Simulation summary

## PdCu4Sb (F-43m), at 4 GPa
MACE-MPA-0 (machine-learned potential) results
minimum optical phonon frequency ω_min at the Γ point (imaginary modes negative): 56.41 cm^-1